Computed values

Q: What does HSEsol give for PdCuSn (I4/mmm)?
A: The calculated electronic band gap is 0.00 eV.

Q: What does PET-OMAD-S (machine-learned potential) give for LaHf2Ir2 (I4/mmm)?
A: The B_0 is 133 GPa.